Simulation summary

r2SCAN meta-GGA run on amorphous In-Zn mixed oxide with a molar In-to-Zn ratio of 1:1, In atom (neighbours O at 2.05, 2.08, 2.14, 2.19 and 2.29 Å; nearest metal Zn at 2.97 Å; 2.9 Å from the defect) at interstitial H (charge 0; as H on metal; nearest metals Zn at 1.8 Å, Zn at 1.8 Å, In at 2.9 Å, In at 3.0 Å and Zn at 3.2 Å) (remark: a learned potential made the glass; the structure isn't a minimum in HSE06; this method's Ga and In couplings were 30 to 70% too small in two measured radicals; the isotropic part lacks core polarization; this form is never the stable one in HSE06) finished: isotropic ¹¹⁵In hyperfine coupling = -49.3 MHz, principal ¹¹⁵In hyperfine value (smallest in size) = -47.5 MHz, principal ¹¹⁵In hyperfine value (middle in size) = -48.5 MHz, principal ¹¹⁵In hyperfine value (largest in size) = -51.9 MHz
HSE06 on r2SCAN geometries run on amorphous InGaZnO4, In atom (neighbours O at 2.10, 2.13, 2.15, 2.23, 2.26 and 2.40 Å; nearest metal Zn at 3.07 Å; 4.02 Å from the defect) at an O vacancy holding one H (charge 0; as H on metal; the missing O was bonded to 1 In, 1 Ga and 1 Zn; nearest metals Ga at 1.6 Å, In at 1.8 Å, Ga at 2.6 Å, Ga at 3.5 Å and Ga at 3.6 Å) (remark: not checked against measurements; a learned potential made the glass; the structure isn't a minimum in HSE06; this method's Ga and In couplings were 30 to 70% too small in two measured radicals; the isotropic part lacks core polarization; this form is never the stable one in HSE06) finished: isotropic ¹¹⁵In hyperfine coupling = 56.6 MHz, principal ¹¹⁵In hyperfine value (smallest in size) = 54.7 MHz, principal ¹¹⁵In hyperfine value (middle in size) = 54.7 MHz, principal ¹¹⁵In hyperfine value (largest in size) = 60.4 MHz
LAK on r2SCAN geometries run on amorphous indium gallium zinc oxide with an atomic ratio of In:Ga:Zn = 1:2:1, In atom (neighbours O at 2.07, 2.08, 2.36, 2.39 and 2.39 Å; nearest metal Ga at 3.05 Å; 2.01 Å from the defect) at an O vacancy (charge +1; the missing O was bonded to 1 In and 2 Ga; nearest metals Ga at 1.7 Å, In at 2.0 Å, Ga at 2.4 Å, Zn at 2.7 Å and Ga at 3.6 Å) (remark: not checked against measurements; a learned potential made the glass; the isotropic part lacks core polarization; this form is never the stable one in HSE06) finished: isotropic ¹¹⁵In hyperfine coupling = 1097 MHz, principal ¹¹⁵In hyperfine value (smallest in size) = 1045 MHz, principal ¹¹⁵In hyperfine value (middle in size) = 1049 MHz, principal ¹¹⁵In hyperfine value (largest in size) = 1198 MHz
HSE06 on r2SCAN geometries run on amorphous In2O3, In atom (neighbours O at 2.09, 2.10, 2.16 and 2.18 Å; nearest metal In at 3.31 Å; 1.98 Å from the defect) with the most spin in its sphere at an O vacancy (charge +1; the missing O was bonded to 4 In; nearest metals In at 2.0 Å, In at 2.2 Å, In at 2.3 Å, In at 2.7 Å and In at 3.4 Å) (remark: not checked against measurements; a learned potential made the glass; it may ionize in a larger cell; this method's Ga and In couplings were 30 to 70% too small in two measured radicals; the isotropic part lacks core polarization; this form is never the stable one in HSE06) finished: isotropic ¹¹⁵In hyperfine coupling = 1871 MHz, principal ¹¹⁵In hyperfine value (smallest in size) = 1816 MHz, principal ¹¹⁵In hyperfine value (middle in size) = 1821 MHz, principal ¹¹⁵In hyperfine value (largest in size) = 1978 MHz
LAK on r2SCAN geometries run on amorphous indium gallium zinc oxide with an atomic ratio of In:Ga:Zn = 10:1:1, In atom (neighbours O at 2.08, 2.15, 2.16 and 2.18 Å; nearest metal In at 2.99 Å; 2.9 Å from the defect) with the most spin in its sphere at an O vacancy holding one H (charge 0; as H on metal; the missing O was bonded to 4 In; nearest metals In at 1.9 Å, In at 2.3 Å, Zn at 2.6 Å, In at 2.8 Å and In at 2.9 Å) (remark: not checked against measurements; a learned potential made the glass; it may ionize in a larger cell; the isotropic part lacks core polarization; this form is never the stable one in HSE06) finished: isotropic ¹¹⁵In hyperfine coupling = 2869 MHz, principal ¹¹⁵In hyperfine value (smallest in size) = 2777 MHz, principal ¹¹⁵In hyperfine value (middle in size) = 2781 MHz, principal ¹¹⁵In hyperfine value (largest in size) = 3048 MHz
r2SCAN meta-GGA run on amorphous indium gallium zinc oxide with an atomic ratio of In:Ga:Zn = 4:2:3, In atom (neighbours O at 2.05, 2.14, 2.14 and 2.29 Å; nearest metal Ga at 3.18 Å; 1.88 Å from the defect) with the most spin in its sphere at an O vacancy (charge +1; the missing O was bonded to 3 In; nearest metals In at 1.9 Å, In at 2.2 Å, In at 2.3 Å, Ga at 3.0 Å and Zn at 3.1 Å) (remark: not checked against measurements; a learned potential made the glass; it may ionize in a larger cell; this method's Ga and In couplings were 30 to 70% too small in two measured radicals; the isotropic part lacks core polarization; this form is never the stable one in HSE06) finished: isotropic ¹¹⁵In hyperfine coupling = 2132 MHz, principal ¹¹⁵In hyperfine value (smallest in size) = 2066 MHz, principal ¹¹⁵In hyperfine value (middle in size) = 2068 MHz, principal ¹¹⁵In hyperfine value (largest in size) = 2261 MHz
HSE06 on r2SCAN geometries run on amorphous indium gallium zinc oxide with an atomic ratio of In:Ga:Zn = 2:1:3, In atom (neighbours O at 2.05, 2.06, 2.11, 2.23 and 2.63 Å; nearest metal In at 3.30 Å; 7.67 Å from the defect) at an O vacancy holding one H (charge 0; as H on metal; the missing O was bonded to 3 In and 1 Zn; nearest metals In at 2.0 Å, In at 2.1 Å, Zn at 2.4 Å, Zn at 3.2 Å and Zn at 3.2 Å) (remark: not checked against measurements; a learned potential made the glass; it may ionize in a larger cell; this method's Ga and In couplings were 30 to 70% too small in two measured radicals; the isotropic part lacks core polarization; this form is never the stable one in HSE06) finished: isotropic ¹¹⁵In hyperfine coupling = 68.0 MHz, principal ¹¹⁵In hyperfine value (smallest in size) = 67.0 MHz, principal ¹¹⁵In hyperfine value (middle in size) = 67.0 MHz, principal ¹¹⁵In hyperfine value (largest in size) = 69.0 MHz
HSE06 on r2SCAN geometries run on amorphous In-Ga-Zn oxide (In:Ga:Zn = 1:1:2), In atom (neighbours O at 2.10, 2.13, 2.15, 2.16 and 2.18 Å; nearest metal Ga at 2.99 Å; 3.16 Å from the defect) at interstitial H (charge 0; as H on metal; nearest metals Zn at 1.7 Å, Zn at 1.7 Å, Ga at 2.7 Å, Zn at 3.1 Å and In at 3.2 Å) (remark: a learned potential made the glass; the structure isn't a minimum in HSE06; this method's Ga and In couplings were 30 to 70% too small in two measured radicals; the isotropic part lacks core polarization; this form is never the stable one in HSE06) finished: isotropic ¹¹⁵In hyperfine coupling = -53.7 MHz, principal ¹¹⁵In hyperfine value (smallest in size) = -52.7 MHz, principal ¹¹⁵In hyperfine value (middle in size) = -53.7 MHz, principal ¹¹⁵In hyperfine value (largest in size) = -54.6 MHz
HSE06 on r2SCAN geometries run on amorphous indium gallium zinc oxide with an atomic ratio of In:Ga:Zn = 2:3:1, In atom (neighbours O at 2.08, 2.09, 2.12, 2.14 and 2.24 Å; nearest metal Zn at 3.12 Å; 4.13 Å from the defect) at an O vacancy (charge +1; the missing O was bonded to 1 In and 2 Ga; nearest metals Ga at 1.8 Å, In at 1.9 Å, Ga at 2.8 Å, Ga at 3.2 Å and Ga at 3.6 Å) (remark: not checked against measurements; a learned potential made the glass; this method's Ga and In couplings were 30 to 70% too small in two measured radicals; the isotropic part lacks core polarization; this form is never the stable one in HSE06) finished: isotropic ¹¹⁵In hyperfine coupling = -26.6 MHz, principal ¹¹⁵In hyperfine value (smallest in size) = -26.1 MHz, principal ¹¹⁵In hyperfine value (middle in size) = -26.7 MHz, principal ¹¹⁵In hyperfine value (largest in size) = -27.1 MHz
HSE06 on r2SCAN geometries run on amorphous indium gallium zinc oxide with an atomic ratio of In:Ga:Zn = 3:1:1, In atom (neighbours O at 2.11, 2.16, 2.25, 2.26, 2.35 and 2.36 Å; nearest metal In at 3.04 Å; 4.06 Å from the defect) at an O vacancy (charge +1; the missing O was bonded to 3 In; nearest metals In at 2.1 Å, In at 2.1 Å, In at 2.1 Å, Ga at 3.5 Å and In at 3.8 Å) (remark: not checked against measurements; a learned potential made the glass; this method's Ga and In couplings were 30 to 70% too small in two measured radicals; the isotropic part lacks core polarization; this form is never the stable one in HSE06) finished: isotropic ¹¹⁵In hyperfine coupling = 72.8 MHz, principal ¹¹⁵In hyperfine value (smallest in size) = 70.6 MHz, principal ¹¹⁵In hyperfine value (middle in size) = 70.8 MHz, principal ¹¹⁵In hyperfine value (largest in size) = 77.1 MHz
LAK on r2SCAN geometries run on amorphous indium gallium zinc oxide with an atomic ratio of In:Ga:Zn = 1:3:6, In atom (neighbours O at 2.07, 2.07, 2.12, 2.13 and 2.20 Å; nearest metal Zn at 3.18 Å; 5.12 Å from the defect) at an O vacancy (charge +1; the missing O was bonded to 2 Ga and 1 Zn; nearest metals Ga at 1.1 Å, Ga at 2.1 Å, Zn at 2.4 Å, Zn at 3.1 Å and Zn at 3.6 Å) (remark: not checked against measurements; a learned potential made the glass; the isotropic part lacks core polarization; this form is never the stable one in HSE06) finished: isotropic ¹¹⁵In hyperfine coupling = 28.9 MHz, principal ¹¹⁵In hyperfine value (smallest in size) = 26.7 MHz, principal ¹¹⁵In hyperfine value (middle in size) = 27.3 MHz, principal ¹¹⁵In hyperfine value (largest in size) = 32.6 MHz
LAK on r2SCAN geometries run on amorphous In-Zn mixed oxide with a molar In-to-Zn ratio of 1:3, In atom (neighbours O at 2.07, 2.07, 2.16, 2.22 and 2.35 Å; nearest metal Zn at 3.16 Å; 4.99 Å from the defect) at an O vacancy (charge +1; the missing O was bonded to 2 In and 2 Zn; nearest metals Zn at 1.8 Å, In at 2.1 Å, Zn at 2.2 Å, In at 2.9 Å and Zn at 3.0 Å) (remark: not checked against measurements; a learned potential made the glass; it may ionize in a larger cell; the isotropic part lacks core polarization; this form is never the stable one in HSE06) finished: isotropic ¹¹⁵In hyperfine coupling = 28.0 MHz, principal ¹¹⁵In hyperfine value (smallest in size) = 25.5 MHz, principal ¹¹⁵In hyperfine value (middle in size) = 25.8 MHz, principal ¹¹⁵In hyperfine value (largest in size) = 32.6 MHz
HSE06 on r2SCAN geometries run on amorphous indium gallium zinc oxide with an atomic ratio of In:Ga:Zn = 2:1:1, In atom (neighbours O at 2.11, 2.13, 2.16, 2.18 and 2.34 Å; nearest metal Zn at 2.96 Å; 2.08 Å from the defect) with the most spin in its sphere at an O vacancy (charge +1; the missing O was bonded to 3 In and 1 Zn; nearest metals In at 2.1 Å, Zn at 2.2 Å, In at 2.2 Å, In at 2.6 Å and Ga at 3.3 Å) (remark: not checked against measurements; a learned potential made the glass; it may ionize in a larger cell; this method's Ga and In couplings were 30 to 70% too small in two measured radicals; the isotropic part lacks core polarization; this form is never the stable one in HSE06) finished: isotropic ¹¹⁵In hyperfine coupling = 1725 MHz, principal ¹¹⁵In hyperfine value (smallest in size) = 1677 MHz, principal ¹¹⁵In hyperfine value (middle in size) = 1678 MHz, principal ¹¹⁵In hyperfine value (largest in size) = 1820 MHz
HSE06 on r2SCAN geometries run on amorphous indium gallium zinc oxide with an atomic ratio of In:Ga:Zn = 4:1:1, In atom (neighbours O at 2.09, 2.10, 2.16, 2.17 and 2.18 Å; nearest metal Zn at 2.94 Å; 3.63 Å from the defect) at interstitial H (charge 0; as H on metal; nearest metals Zn at 1.7 Å, In at 2.5 Å, In at 2.7 Å, Zn at 2.9 Å and In at 3.1 Å) (remark: a learned potential made the glass; the structure isn't a minimum in HSE06; this method's Ga and In couplings were 30 to 70% too small in two measured radicals; the isotropic part lacks core polarization; this form is never the stable one in HSE06) finished: isotropic ¹¹⁵In hyperfine coupling = -32.9 MHz, principal ¹¹⁵In hyperfine value (smallest in size) = -32.2 MHz, principal ¹¹⁵In hyperfine value (middle in size) = -33.0 MHz, principal ¹¹⁵In hyperfine value (largest in size) = -33.5 MHz
HSE06 on r2SCAN geometries run on amorphous In-Ga mixed oxide with a molar In-to-Ga ratio of 2:1, In atom (neighbours O at 2.07, 2.14, 2.15 and 2.22 Å; nearest metal Ga at 3.05 Å; 2.13 Å from the defect) with the most spin in its sphere at an O vacancy (charge +1; the missing O was bonded to 4 In; nearest metals In at 2.1 Å, In at 2.2 Å, In at 2.4 Å, In at 2.5 Å and Ga at 3.4 Å) (remark: not checked against measurements; a learned potential made the glass; it may ionize in a larger cell; this method's Ga and In couplings were 30 to 70% too small in two measured radicals; the isotropic part lacks core polarization; this form is never the stable one in HSE06) finished: isotropic ¹¹⁵In hyperfine coupling = 1592 MHz, principal ¹¹⁵In hyperfine value (smallest in size) = 1552 MHz, principal ¹¹⁵In hyperfine value (middle in size) = 1557 MHz, principal ¹¹⁵In hyperfine value (largest in size) = 1668 MHz
r2SCAN meta-GGA run on amorphous In-Zn mixed oxide with a molar In-to-Zn ratio of 2:1, In atom (neighbours O at 2.13, 2.16, 2.18, 2.27, 2.28 and 2.31 Å; nearest metal Zn at 3.08 Å; 5.89 Å from the defect) at an O vacancy (charge +1; the missing O was bonded to 2 In and 1 Zn; nearest metals Zn at 2.0 Å, In at 2.0 Å, In at 2.0 Å, In at 3.6 Å and Zn at 3.6 Å) (remark: not checked against measurements; a learned potential made the glass; the structure isn't a minimum in HSE06; it may ionize in a larger cell; this method's Ga and In couplings were 30 to 70% too small in two measured radicals; the isotropic part lacks core polarization; this form is never the stable one in HSE06) finished: isotropic ¹¹⁵In hyperfine coupling = 54.1 MHz, principal ¹¹⁵In hyperfine value (smallest in size) = 52.2 MHz, principal ¹¹⁵In hyperfine value (middle in size) = 52.6 MHz, principal ¹¹⁵In hyperfine value (largest in size) = 57.5 MHz
HSE06 on r2SCAN geometries run on amorphous In-Ga-Zn oxide (In:Ga:Zn = 2:1:2), In atom (neighbours O at 2.08, 2.11, 2.12 and 2.18 Å; H at 2.04 Å; nearest metal Zn at 2.97 Å; 2.04 Å from the defect) at interstitial H (charge 0; as H on metal; nearest metals Zn at 1.7 Å, In at 2.0 Å, Zn at 3.1 Å, In at 3.2 Å and Ga at 3.3 Å) (remark: a learned potential made the glass; the structure isn't a minimum in HSE06; this method's Ga and In couplings were 30 to 70% too small in two measured radicals; the isotropic part lacks core polarization; this form is never the stable one in HSE06) finished: isotropic ¹¹⁵In hyperfine coupling = -226 MHz, principal ¹¹⁵In hyperfine value (smallest in size) = -186 MHz, principal ¹¹⁵In hyperfine value (middle in size) = -241 MHz, principal ¹¹⁵In hyperfine value (largest in size) = -249 MHz
r2SCAN meta-GGA run on amorphous indium gallium zinc oxide with an atomic ratio of In:Ga:Zn = 1:3:2, In atom (neighbours O at 2.07, 2.12, 2.14, 2.19 and 2.33 Å; nearest metal Ga at 3.00 Å; 2.27 Å from the defect) at an O vacancy (charge +1; the missing O was bonded to 2 In and 2 Zn; nearest metals In at 1.9 Å, In at 2.3 Å, Zn at 2.3 Å, Zn at 2.4 Å and Zn at 3.4 Å) (remark: not checked against measurements; a learned potential made the glass; this method's Ga and In couplings were 30 to 70% too small in two measured radicals; the isotropic part lacks core polarization; this form is never the stable one in HSE06) finished: isotropic ¹¹⁵In hyperfine coupling = 263 MHz, principal ¹¹⁵In hyperfine value (smallest in size) = 262 MHz, principal ¹¹⁵In hyperfine value (middle in size) = 263 MHz, principal ¹¹⁵In hyperfine value (largest in size) = 264 MHz
HSE06 on r2SCAN geometries run on amorphous In-Ga oxide (In:Ga = 1:2), In atom (neighbours O at 2.11, 2.14 and 2.37 Å; nearest metal In at 3.15 Å; 2.69 Å from the defect) with the most spin in its sphere at an O vacancy holding one H (charge 0; as H on metal; the missing O was bonded to 2 In and 1 Ga; nearest metals Ga at 1.6 Å, In at 2.2 Å, In at 2.7 Å, Ga at 3.1 Å and Ga at 3.4 Å) (remark: not checked against measurements; a learned potential made the glass; this method's Ga and In couplings were 30 to 70% too small in two measured radicals; the isotropic part lacks core polarization; this form is never the stable one in HSE06) finished: isotropic ¹¹⁵In hyperfine coupling = 9128 MHz, principal ¹¹⁵In hyperfine value (smallest in size) = 9079 MHz, principal ¹¹⁵In hyperfine value (middle in size) = 9080 MHz, principal ¹¹⁵In hyperfine value (largest in size) = 9226 MHz
r2SCAN meta-GGA run on amorphous In-Zn mixed oxide with a molar In-to-Zn ratio of 1:2, In atom (neighbours O at 2.08, 2.16, 2.18, 2.21, 2.28 and 2.31 Å; nearest metal Zn at 3.04 Å; 4.99 Å from the defect) at an O vacancy (charge +1; the missing O was bonded to 4 Zn; nearest metals Zn at 1.9 Å, Zn at 1.9 Å, Zn at 2.0 Å, Zn at 2.4 Å and Zn at 3.4 Å) (remark: not checked against measurements; a learned potential made the glass; it may ionize in a larger cell; this method's Ga and In couplings were 30 to 70% too small in two measured radicals; the isotropic part lacks core polarization; this form is never the stable one in HSE06) finished: isotropic ¹¹⁵In hyperfine coupling = 81.9 MHz, principal ¹¹⁵In hyperfine value (smallest in size) = 80.5 MHz, principal ¹¹⁵In hyperfine value (middle in size) = 80.6 MHz, principal ¹¹⁵In hyperfine value (largest in size) = 84.6 MHz
r2SCAN meta-GGA run on amorphous In-Ga mixed oxide with a molar In-to-Ga ratio of 1:5, In atom (neighbours O at 2.07, 2.10, 2.14 and 2.18 Å; nearest metal Ga at 2.90 Å; 3.94 Å from the defect) with the most spin in its sphere at an O vacancy holding one H (charge 0; as H on metal; the missing O was bonded to 1 In and 2 Ga; nearest metals Ga at 1.8 Å, In at 2.1 Å, Ga at 2.7 Å, Ga at 3.5 Å and Ga at 3.6 Å) (remark: not checked against measurements; a learned potential made the glass; it may ionize in a larger cell; this method's Ga and In couplings were 30 to 70% too small in two measured radicals; the isotropic part lacks core polarization; this form is never the stable one in HSE06) finished: isotropic ¹¹⁵In hyperfine coupling = 4897 MHz, principal ¹¹⁵In hyperfine value (smallest in size) = 4847 MHz, principal ¹¹⁵In hyperfine value (middle in size) = 4853 MHz, principal ¹¹⁵In hyperfine value (largest in size) = 4991 MHz
HSE06 on r2SCAN geometries run on amorphous In-Ga mixed oxide with a molar In-to-Ga ratio of 1:1, In atom (neighbours O at 2.03, 2.07, 2.08 and 2.12 Å; nearest metal In at 3.25 Å; 2.13 Å from the defect) at an O vacancy (charge +1; the missing O was bonded to 3 In and 1 Ga; nearest metals In at 1.9 Å, In at 2.1 Å, Ga at 2.4 Å, In at 2.6 Å and In at 3.8 Å) (remark: not checked against measurements; a learned potential made the glass; this method's Ga and In couplings were 30 to 70% too small in two measured radicals; the isotropic part lacks core polarization; this form is never the stable one in HSE06) finished: isotropic ¹¹⁵In hyperfine coupling = 363 MHz, principal ¹¹⁵In hyperfine value (smallest in size) = 341 MHz, principal ¹¹⁵In hyperfine value (middle in size) = 345 MHz, principal ¹¹⁵In hyperfine value (largest in size) = 404 MHz
HSE06 on r2SCAN geometries run on amorphous indium gallium zinc oxide with an atomic ratio of In:Ga:Zn = 3:1:2, In atom (neighbours O at 2.08, 2.09, 2.09, 2.19 and 2.26 Å; nearest metal In at 3.14 Å; 4.9 Å from the defect) at an O vacancy (charge +1; the missing O was bonded to 2 In and 1 Ga; nearest metals Ga at 1.7 Å, In at 2.1 Å, In at 2.4 Å, Ga at 3.4 Å and Zn at 3.5 Å) (remark: not checked against measurements; a learned potential made the glass; this method's Ga and In couplings were 30 to 70% too small in two measured radicals; the isotropic part lacks core polarization; this form is never the stable one in HSE06) finished: isotropic ¹¹⁵In hyperfine coupling = 124 MHz, principal ¹¹⁵In hyperfine value (smallest in size) = 119 MHz, principal ¹¹⁵In hyperfine value (middle in size) = 119 MHz, principal ¹¹⁵In hyperfine value (largest in size) = 133 MHz
HSE06 on r2SCAN geometries run on amorphous indium gallium zinc oxide with an atomic ratio of In:Ga:Zn = 3:2:1, In atom (neighbours O at 2.02, 2.06, 2.15 and 2.17 Å; H at 2.40 Å; nearest metal In at 3.20 Å; 2.4 Å from the defect) at an O vacancy holding one H (charge 0; as H on metal; the missing O was bonded to 2 In, 1 Ga and 1 Zn; nearest metals Ga at 1.9 Å, In at 2.4 Å, Zn at 2.5 Å, In at 2.6 Å and In at 3.6 Å) (remark: not checked against measurements; a learned potential made the glass; it may ionize in a larger cell; this method's Ga and In couplings were 30 to 70% too small in two measured radicals; the isotropic part lacks core polarization; this form is never the stable one in HSE06) finished: isotropic ¹¹⁵In hyperfine coupling = 44.3 MHz, principal ¹¹⁵In hyperfine value (smallest in size) = 37.5 MHz, principal ¹¹⁵In hyperfine value (middle in size) = 38.4 MHz, principal ¹¹⁵In hyperfine value (largest in size) = 57.1 MHz
HSE06 on r2SCAN geometries run on amorphous In-Zn mixed oxide with a molar In-to-Zn ratio of 5:1, In atom (neighbours O at 2.02, 2.11, 2.20 and 2.22 Å; nearest metal Zn at 2.77 Å; 1.6 Å from the defect) with the most spin in its sphere at an O vacancy (charge +1; the missing O was bonded to 2 In and 1 Zn; nearest metals In at 1.6 Å, Zn at 2.1 Å, In at 2.5 Å, In at 2.6 Å and Zn at 2.7 Å) (remark: not checked against measurements; a learned potential made the glass; it may ionize in a larger cell; this method's Ga and In couplings were 30 to 70% too small in two measured radicals; the isotropic part lacks core polarization; this form is never the stable one in HSE06) finished: isotropic ¹¹⁵In hyperfine coupling = 1954 MHz, principal ¹¹⁵In hyperfine value (smallest in size) = 1888 MHz, principal ¹¹⁵In hyperfine value (middle in size) = 1895 MHz, principal ¹¹⁵In hyperfine value (largest in size) = 2080 MHz